DFT results

Task: estimate the optB88-vdW//rev-vdW-DF2 result for the reaction Ir(EtCp)(cod)(g) + 13/12 HCHO(g) → Ir(s) + 13/6 cyclo[C(CHCH3)CHCHCHCH](g) + 11/12 CH4(g) + 13/12 H2O(g) (cod: 1,5-cyclooctadiene) (remark: this method missed its lab check, putting depositions too far uphill).
Answer: electronic energy of reaction -0.03 eV, ΔG$_{rxn}$ (200 °C, each gas at 1 bar) -2.09 eV, ΔG$_{rxn}$ (300 °C, each gas at 1 bar) -2.49 eV and ΔG$_{rxn}$ (400 °C, each gas at 1 bar) -2.89 eV

Task: estimate the ωB97M-V//r²SCAN+rVV10 result for the ligand transfer Cl* + Hacnac → acnac* + HCl (acnac = 4-iminopent-2-en-2-olate), which hands acnac to a top Mg atom (originally bonded to 5 Cl) on MgCl$_{2}$ (10-14) surface (1.56 nm² cell) (remark: not checked against measurements).
Answer: reactant adsorption energy before reaction (negative means binding) -1.62 eV, ΔE from separated reactants to adsorbed products, prior to desorption 0.05 eV and ΔE$_{rxn}$ (separated reactants → separated products, lowest-energy surface configuration found) -0.02 eV

Task: estimate the one-shot HSE06 on r²SCAN+rVV10 orbitals and geometries result for a vacuum-separated HfO$_{2}$ (-111) slab containing 6 cation layers and constructed from the monoclinic structure (space group P21/c) (with 2 H2O taken up on each face per 44 Å² cell) (remark: not checked against measurements).
Answer: E$_{rel}$ w.r.t. monoclinic P21/c bulk and H$_{2}$O(g) at 0 K 51.3 meV per cation

Task: estimate the LAK ΔSCF on r²SCAN geometries result for an O atom (neighbours In at 2.12 Å (which has 5 O), In at 2.14 Å (5 O), Zn at 2.15 Å (4 O), In at 2.19 Å (5 O); 2.6 Å from the defect) at an O vacancy with one H 3.6 Å away (charge -1; as H on metal; the missing O was bonded to 1 In and 3 Zn; the metals nearest to the vacant site are In at 2.0 Å, Zn at 2.1 Å, In at 2.4 Å, In at 2.6 Å and Zn at 3.1 Å) in amorphous In-Zn oxide (In:Zn = 1:1) (remark: not checked against measurements; a learned potential made the glass; it may ionize in a larger cell; metals trap two of the electrons, and in HSE06 such forms are almost never as stable as charge +1; without the cell's charged background, about 0.2 eV higher per unit of positive charge).
Answer: core-electron binding energy shift ΔCEBE of O 1s from the O mean in the defect-free film 0.27 eV

Q: What does PBEsol on rescaled r²SCAN geometries give for a free-standing [001] nanowire (d = 0.61 nm) of PdSi [Pnma, orthorhombic] (12 atoms per repeat, as Pd6Si6) (remark: this method missed its lab check on elements' work functions)?
A: The electron work function is 4.84 eV.

Task: estimate the DFT-PBEsol result for $\mathrm{K_{i}}$ migration in cubic Sc$_{2}$O$_{3}$ (path: the lowest for long-range travel, charge +1) (remark: a rival form or path lies close; not checked against measurements).
Answer: lowest eigenvalue of the saddle-point elastic dipole tensor relative to the orientation-averaged ground state (positive for lattice expansion) -0.8 eV, intermediate principal value of the saddle-point elastic dipole tensor relative to the orientation-averaged ground state (positive = expansive) 6.7 eV and highest principal value of the activation elastic dipole tensor (saddle point minus orientation-averaged ground state, positive for expansion) 12.4 eV

Q: What does PBEsol + Kubo-Greenwood give for Mo$_{54}$N$_{36}$O$_{10}$ as a non-crystalline solid (melt-quenched, atoms at rest) (remark: the same calculation in r2SCAN missed its lab check on glasses; not fully relaxed; a learned potential made the glass)?
A: The residual resistivity is 216 uOhm cm.

Task: estimate the HSE06 on r²SCAN geometries result for a Zn atom (bonded to 4 O; 3.60 Å from the defect) at an O vacancy with two H 4.1 and 4.2 Å away (charge 0; as two H on metals; the missing O was bonded to 4 In; the metals nearest to the vacant site are In at 2.3 Å, In at 2.6 Å, In at 2.6 Å, In at 2.8 Å and Zn at 3.0 Å) in non-crystalline In-Zn oxide of metal composition In:Zn = 1:2 (remark: such values missed their lab check; a learned potential made the glass).
Answer: zinc-67 quadrupolar coupling C_Q 33.8 MHz